[DFT-LDA] tetragonal gamma-LiAlO2, Co atom occupying an Al lattice site (CoAl), 1 in 8: computed largest energy gap near the Fermi level = 1.640 eV, computed E_LUMO − E_HOMO = 0.033 eV
[DFT (PBE)] SiGe [Cm], neutral Ge vacancy (site 4 of 6), 36-atom cell, Ge-rich: E_f = 3.01 eV